DFT results

1. PdSiSe [Pca21]: DFT (PBEsol) energy of formation -0.51 eV per atom